{"formula": "Na2FeO4", "sg": "Fd-3m", "xc": "r2SCAN+U", "mean atomic volume [Å³/atom]": 12.2}
{"formula": "Mn3Zn3GeAs2", "sg": "Amm2", "xc": "r2SCAN", "mean atomic volume [Å³/atom]": 16.8}
{"formula": "(PBrCl2)(PCl3)2(PBr5)", "sg": "P1", "xc": "r2SCAN+D4", "mean atomic volume [Å³/atom]": 31.7}
{"formula": "Ti3InB4", "sg": "P-6m2", "xc": "PBE", "density [g/cc]": 5.53, "formation energy ΔE_cp relative to the most competing phases [meV/atom]": 7, "E_coh per atom [eV/atom]": 6.25, "electronic density of states at the Fermi level N(E_F) [per eV per atom]": 0.29}
{"formula": "Sr2Ni3Ge2", "sg": "R-3m", "xc": "r2SCAN", "ΔE_f [eV/atom]": -0.16}
{"formula": "MgGeP2", "sg": "I-42d", "xc": "HSE06", "calculated minimum direct band gap [eV]": 2.08, "measured": "MgGeP2 (sphalerite, F-43m): band gap = 2.0 eV"}
{"formula": "Na5NiS4", "sg": "I-42m", "xc": "BEEF-vdW", "maximum local magnetic moment [μB]": 1.49, "μ_0M_s [T]": 0.00, "energy advantage of parallel spin alignment over the best alternative arrangement [meV per magnetic atom]": -24}
{"formula": "Yb3Ni2Si2", "sg": "R-3m", "xc": "r2SCAN", "density [g/cc]": 7.63, "formation energy ΔE_cp relative to the most competing phases [meV/atom]": 36, "E_coh per atom [eV/atom]": 4.11, "electronic density of states at the Fermi level N(E_F) [per eV per atom]": 1.25}
{"formula": "MnNi2P2", "sg": "P-4m2", "xc": "r2SCAN+rVV10", "density [g/cc]": 5.32, "E_coh per atom [eV/atom]": 4.46, "electronic density of states at the Fermi level N(E_F) [per eV per atom]": 0.553}
{"formula": "BaSn(BO3)2", "sg": "P6_3/m", "xc": "r2SCAN", "ΔE_f [eV/atom]": -2.61}
{"formula": "CdZnTe2", "sg": "P-4m2", "xc": "r2SCAN", "mean atomic volume [Å³/atom]": 31.8}
{"formula": "La2SiN3H", "sg": "Immm", "xc": "r2SCAN", "density [g/cc]": 6.57, "formation energy ΔE_cp relative to the most competing phases [meV/atom]": 203, "E_coh per atom [eV/atom]": 5.39}